{"formula": "V4NiPd2", "sg": "Cmmm, orthorhombic", "xc": "HSE06", "calculated band gap [eV]": 0.00}
{"formula": "LiCl", "sg": "F-43m", "case": "(110) surface, 15.4 Å film", "xc": "LDA", "surface energy [J/m²]": 0.33}
{"formula": "Ta2RuPt", "sg": "I4/mmm", "case": "neutral Pt-on-Ta antisite, 32-atom cell, from the pure elements", "xc": "LDA", "remark": "doubtful: it includes the strain energy of another functional's geometry", "formation energy [eV]": -0.25}
{"formula": "alpha-CuI2O6", "case": "Cr_{Cu}, site fraction 1/4", "xc": "PBEsol", "net spin moment of the cell [μB]": 5, "largest spin moment on one atom [μB]": 2.417}
{"formula": "Cr3Ru", "sg": "P4/mmm", "xc": "SevenNet-l3i5 (machine-learned potential)", "remark": "doubtful: it relaxed to a cell whose proportions differ from the given one's by over 8%", "elastic constant C44 [GPa]": 87.24, "Poisson's ratio (Hill average)": 0.379, "longitudinal speed of sound in a polycrystal [km/s]": 5.923, "transverse speed of sound in a polycrystal [km/s]": 2.616, "elastic Debye temperature [K]": 378.9}
{"formula": "CaPdAs2", "sg": "P21/m", "xc": "AM05", "density of states within about 0.4 eV of the Fermi level [states/eV per atom]": 0.349}
{"formula": "MoWCoNi2Si4", "sg": "Cm, monoclinic", "xc": "vdW-DF2", "formation energy [eV per atom]": 0.08}
{"formula": "NiTcBr6", "sg": "P-31m, trigonal", "case": "neutral Br_{i}, 24-atom supercell", "xc": "rev-vdW-DF2", "remark": "doubtful: the run may have ended in a false, metastable or unconverged electronic or spin state", "largest spin moment on one atom [μB]": 1.190}
{"formula": "(10-11)-oriented LaCu2P2 surface", "sg": "P-3m1, trigonal", "case": "slab thickness = 12.1 Å", "xc": "HISS", "remark": "doubtful: it includes the strain energy of another functional's geometry", "surface energy [J/m²]": 0.56}
{"formula": "(0 0 1)-oriented BeTl2GeTe4 surface", "sg": "I-42m, tetragonal", "case": "slab thickness = 13.1 Å", "xc": "PBEsol", "ionization energy [eV]": 4.70}
{"formula": "Sr3MnN3", "sg": "Cmcm", "case": "Pt substituting for Mn, 1 in 4", "xc": "SevenNet-l3i5 (machine-learned potential)", "substitution energy [eV]": 0.60}
{"formula": "W2Ir3Co3", "sg": "P-6m2, hexagonal", "case": "Rh_{Ir}, 16.7% Rh doping", "xc": "r2SCAN", "density of states within about 0.4 eV of the Fermi level [states/eV per atom]": 0.542, "spin polarisation near the Fermi level [%]": -5.71, "net spin moment of the cell [μB]": 6.496, "largest spin moment on one atom [μB]": 1.305}
{"formula": "La2CoPtGe4", "sg": "Amm2, orthorhombic", "xc": "SevenNet-0 (machine-learned potential)", "bulk modulus [GPa]": 94}
{"formula": "(11-20)-oriented BaSrAg2Zn2 surface", "sg": "P-3m1, trigonal", "case": "slab thickness = 9.2 Å", "xc": "HSE06", "remark": "doubtful: it includes the strain energy of another functional's geometry", "surface energy [J/m²]": 0.59}
{"formula": "LaPtGe3", "sg": "P2/m, monoclinic", "xc": "rev-vdW-DF2", "calculated band gap [eV]": 0.00}
{"formula": "BaNiGe", "case": "(001) film, about 8 Å thick (on the ordered crystal's own axes), with Ga for the outermost Ge", "xc": "r2SCAN", "work function [eV]": 3.96}